Calculated properties

When Ga-Lu co-doped wurtzite AlN with 16.7% Ga and 16.7% Lu on the cation sites (σ = 0, monodomain, single SQS configuration, Al32Ga8Lu8N48) is calculated with DFT (PBEsol) (remark: not checked against measurements), the piezoelectric tensor element e33 is 1.73 C/m², the piezoelectric tensor element e31 is -0.63 C/m², the piezoelectric tensor element e15 is -0.33 C/m² and the e31,eff of a substrate-clamped thin film is -1.37 C/m². We ran DFT (r2SCAN) on ytterbium-doped wurtzite AlN (8.33% of cation sites) (σ = 0, monodomain, single SQS configuration, Al44Yb4N48) (remark: not checked against measurements) and found that its piezoelectric tensor element e33 is 1.67 C/m², its piezoelectric tensor element e31 is -0.63 C/m², its piezoelectric tensor element e15 is -0.30 C/m² and its e31,eff of a substrate-clamped thin film is -1.21 C/m².